DFT results

r2SCAN gives Ta2Ti2GeSi [P4mm, tetragonal] a formation energy per atom of -0.5 eV/atom. MS2 gives Si6CSn5 [C2, monoclinic] (remark: doubtful: it includes the strain energy of another functional's geometry) a formation energy per atom of 0.3 eV/atom. r2SCAN+D4 predicts that Ba2La4S7O [R3m, rhombohedral] (remark: doubtful: it includes the strain energy of another functional's geometry) has a formation energy per atom of -2.6 eV/atom. PBEsol predicts that Sr2CaO3 [P-3m1, trigonal] has a formation energy per atom of -2.9 eV/atom. r2SCAN gives WTiZr2S8 [C2/m] a formation energy per atom of -1.4 eV/atom. PET-OMat-S (machine-learned potential) predicts that InB4N5 [Imm2, orthorhombic] has a formation energy per atom of -0.6 eV/atom. AM05 predicts that MgPb2SnSe4 [C2/m, monoclinic] (remark: doubtful: it includes the strain energy of another functional's geometry) has a formation energy per atom of -0.7 eV/atom. AM05 gives LiNiTe2 [R-3m, rhombohedral] a formation energy per atom of -0.4 eV/atom.